Simulation summary

the reaction SiH(CH3)3* → SiH(CH3)2* + CH3* on Mo(110) precovered with 2.3 acac per nm², 1.75 nm² cell, acac: acetylacetonate by optB88-vdW//rev-vdW-DF2 (remark: the same calculation in rev-vdW-DF2 missed its lab check on clean surfaces' barriers; the layer has a lower arrangement that the search missed; only an estimate, as no saddle converged; further bonds break past the saddle) → E_TS − E_IS, with the adsorbed reactant as initial state 1.37 eV, E_TS relative to the gas-phase reactant 0.78 eV
reaction N2H4* → 2 NH2* on Rh(111) precovered with 1.9 (MeCp) per nm², simulation cell of 1.57 nm² in the surface plane by rev-vdW-DF2 (remark: this method missed its lab check on clean surfaces' barriers) → E_TS − E_IS, with the adsorbed reactant as initial state 0.38 eV, transition-state energy relative to the separately adsorbed products 1.74 eV
HCN* → CH* + N* on Pt(111) by r²SCAN+rVV10//rev-vdW-DF2 (remark: the same calculation in rev-vdW-DF2 missed its lab check) → E_TS − E_IS, with the adsorbed reactant as initial state 1.33 eV, E_TS relative to the gas-phase reactant -0.03 eV
SiH3Cl* → SiH3* + Cl* on a CoSi(100) slab (Co/Si-terminated) with a preadsorbed Cp coverage of 1.9 nm⁻², simulation cell of 1.56 nm² in the surface plane by optB88-vdW//rev-vdW-DF2 (remark: the same calculation in rev-vdW-DF2 missed its lab check on clean surfaces' barriers; it may split as it lands; the barrier may be too high, as the path starts above the reactants' lowest state) → E_TS − E_IS, with the adsorbed reactant as initial state 0.56 eV
the reaction CH3N* → CH2N* + H* on Sc/Si-terminated ScSi(010) (axes c < a < b) by rev-vdW-DF2 (remark: this method missed its lab check) → E_TS − E_IS, with the adsorbed reactant as initial state 0.71 eV
the reaction Al(CH3CH(CH2)CH3)2(Cp)* → Al(CH3CH(CH2)CH3)(Cp)* + CH3CH(CH2)CH3* on Al/Ir-terminated IrAl(110) by RPBE//rev-vdW-DF2 (remark: an adsorbate's ring lies on the surface, and has nearly left its metal) → E_TS − E_IS, with the adsorbed reactant as initial state 0.32 eV
the reaction CH2CHCHCH2* → CH2CHCHCH* + H* on Al-terminated Ni2Al3(10-11) by RPBE//rev-vdW-DF2 → E_TS − E_IS, with the adsorbed reactant as initial state 1.90 eV, E_TS relative to the gas-phase reactant 0.21 eV
the reaction SiHF2* → SiHF* + F* on Co/Si-terminated CoSi2(110) by rev-vdW-DF2 (remark: this method missed its lab check) → E_TS − E_IS, with the adsorbed reactant as initial state 0.65 eV
cleavage of fluorine from surface-bound AlF2I, with AlFI and F both staying adsorbed, on NiAl(100) terminated by aluminum by rev-vdW-DF2 (remark: this method missed its lab check) → E_TS − E_IS, with the adsorbed reactant as initial state 0.50 eV, E_TS relative to the gas-phase reactant -2.40 eV
elementary step Si3H8* → SiH3SiHSiH3* + H* on the Si-terminated (10-12) surface of NbSi2 at a preadsorbed Si coverage of 13.7 nm⁻², simulation cell of 1.53 nm² in the surface plane by rev-vdW-DF2 (remark: this method missed its lab check on clean surfaces' barriers; the layer has a lower arrangement that the search missed) → E_TS − E_IS, with the adsorbed reactant as initial state 0.58 eV, transition-state energy relative to the separately adsorbed products 1.53 eV, E_TS relative to the gas-phase reactant -0.02 eV
HCOOH* dissociation into HCO* and OH* on F-precovered Ru(0001) (11.8 F/nm²), simulation cell of 1.02 nm² in the surface plane by optB88-vdW//rev-vdW-DF2 (remark: the same calculation in rev-vdW-DF2 missed its lab check on clean surfaces' barriers; the barrier may be too high, as the path starts above the reactants' lowest state) → E_TS − E_IS, with the adsorbed reactant as initial state 2.12 eV, transition-state energy relative to the separately adsorbed products 0.43 eV, E_TS relative to the gas-phase reactant 0.70 eV, ΔΔE_TS (covered − clean, each vs. gas phase) 1.31 eV
Al(CH3NC(CH3)NCH3)* → Al* + CH3NC(CH3)NCH3* on RuAl(110) (mixed Al/Ru termination), Me-amd: N,N'-dimethylacetamidinate by optB88-vdW//rev-vdW-DF2 (remark: the same calculation in rev-vdW-DF2 missed its lab check; DFT didn't follow the whole path) → E_TS − E_IS, with the adsorbed reactant as initial state 0.84 eV